DFT results

| Formula | Symmetry | Case | Functional | Remark | Result |
|---|---|---|---|---|---|
| BaCaNb2O6 | P4/mmm, no. 123 | uniaxial ε_[100] = +2.25%, ε_⊥ = 0 | DFT (PBEsol) | - | electronic density of states near the Fermi level (within about 0.2 eV) 0.248 states/eV per atom; energy relative to the unstrained structure 6.386 meV per atom; applied uniaxial stress (σ > 0 for tension) 6.795 GPa |
| HfCoSi | F-43m, no. 216 | - | DFT (PBEsol) | - | atomic volume 15.6 Å³/atom |
| MnFe2Co4Ni5 | Pmmm, no. 47 | +3.6% uniaxial strain parallel to [001] | vdW-DF | - | electronic density of states near the Fermi level (within about 0.4 eV) 1.012 states/eV per atom; electron spin polarization in an energy window around E_F -25.70 %; largest local magnetic moment (spin contribution) 2.757 μB |
| HfVTi2Si4 | Pmm2, no. 25 | - | DFT (PBE) | - | electronic density of states near the Fermi level (within about 0.2 eV) 0.558 states/eV per atom |
| Ge4SSe3 | Pm, no. 6 | +2% uniaxial strain parallel to [100] | r2SCAN+rVV10 | - | atomic volume 23.3 Å³/atom |
| Hf3ZrS8 | P-42m, no. 111 | - | DFT (PBEsol) | - | formation enthalpy -1.38 eV per atom |
| macedonite (PbTiO3) | - | - | GW (G₀W₀@LDA) | - | computed lowest direct band-gap energy E_dir 3.751 eV |
| Sr2HfMnO6 | P4/mmm, no. 123 | 10 GPa | DFT (PBEsol) | not the ground state | volumetric strain -4.958 % |